Computed values

Task: estimate the TPSS result for TiTa5Ru6 (space group P2/m) (at 6 GPa).
Answer: D(E) averaged from about 0.4 eV below to about 0.4 eV above EF 0.594 states/eV per atom

Task: estimate the DFT-PBE result for filled skutterudite LaFe4Sb12.
Answer: D(E) averaged from about 0.4 eV below to about 0.4 eV above EF 0.338 states/eV per atom, spin polarization around the Fermi energy -49.66 % and largest local spin magnetic moment μ_spin 0.355 μB

Task: estimate the DFT-PBE result for Ta2TiCo9 (space group P-3m1) (+1.2% uniaxial strain along [0001]).
Answer: D(E) averaged from about 0.4 eV below to about 0.4 eV above EF 1.213 states/eV per atom, energy difference ΔE with respect to the unstrained lattice 2.068 meV per atom and uniaxial stress (tension positive) 4.777 GPa

Q: What does DFT (LDA) give for Ru5Rh (space group Pmm2) (uniaxial strain ε = +3% along [100])?
A: The D(E) averaged from about 0.4 eV below to about 0.4 eV above EF is 0.936 states/eV per atom.